Q: What does ωB97M-V/SMD//B3LYP-D4 with no outer waters give for aqueous-phase [Co(NH3)3(OH)]+ (tetrahedral, quartet)?
A: The Wiberg bond order from Co to ammonia is 0.25 and the Wiberg bond order from Co to hydroxide is 0.38.

Q: What does ωB97M-V/SMD//B3LYP-D4 with no outer waters give for the [Co(NH3)2(H2O)4]2+ cation in aqueous media (geometry: octahedral, multiplicity: 4)?
A: The Wiberg bond order from Co to ammonia is 0.22, the lowest Wiberg bond order from Co to water is 0.14 and the highest Wiberg bond order from Co to water is 0.15.